Computed values

Within DD-PBE0 on HSE06 geometries, La on Al's site next to Zr on Al's site in α-Al2O3 in R-3c (charge 0, spin 1/2, about C3 symmetry, nucleus: O with 2 Al at 1.83 Å, 1 Zr at 2.13 Å and 1 La at 2.48 Å, 2.13 Å from the atom with the most spin, mean of 3 alike) is found to have a ¹⁷O isotropic hyperfine coupling constant of -1.08 MHz, a ¹⁷O dipolar hyperfine coupling T (A∥ = a_iso + 2T) of -3.59 MHz, a nuclear quadrupole coupling constant of ¹⁷O of -3.64 MHz and a spin density integrated over the atom's Voronoi cell of 0.044 electrons.
The Si-Si pair (Si_Hf–Si_Hf) in o-hafnia in Pca21 (charge -1, spin 1/2, about C1 symmetry, nucleus: O with 1 Si at 1.65 Å and 2 Hf at 2.19 to 2.21 Å, 1.65 Å from the atom with the most spin) was studied in r²SCAN on HSE06 geometries (remark: this charge is never the stable one; the electron may be partly the host's own; in a test radical the isotropic part was over 25% off the all-electron value), where its ¹⁷O isotropic hyperfine coupling constant equals -73.5 MHz and its ¹⁷O dipolar hyperfine coupling T (A∥ = a_iso + 2T) equals -12.0 MHz.
Within DFT-HSE06, vanadium (V, which isn't a vacancy) on Zr's site in monoclinic ZrO2 in P21/c (charge -1, spin 1, about C1 symmetry, nucleus: O with 1 V at 2.13 Å and 3 Zr at 2.13 to 2.24 Å, 2.13 Å from the atom with the most spin) is found to have a ¹⁷O isotropic hyperfine coupling constant of 1.91 MHz, a ¹⁷O dipolar hyperfine coupling T (A∥ = a_iso + 2T) of -1.26 MHz, a nuclear quadrupole coupling constant of ¹⁷O of -0.97 MHz, an electric field gradient asymmetry parameter of 0.46, a spin density integrated over the atom's Voronoi cell of 0.011 electrons and a s contribution to the site's PAW-sphere spin magnetisation of -0.001 electrons.